DFT results

Within DFT (PBEsol), P migration along the Σ5 (210)[001] symmetric tilt grain boundary in fcc Ir (remark: the same calculation in r2SCAN missed its lab check) is found to have a Q along [001] (formation + migration) of 1.79 eV, a Q along [1-20] (formation + migration) of 2.24 eV, an activation energy in the easiest direction minus the bulk value of -0.80 eV and a Qgb,min − Q_bulk + E_seg of -2.91 eV.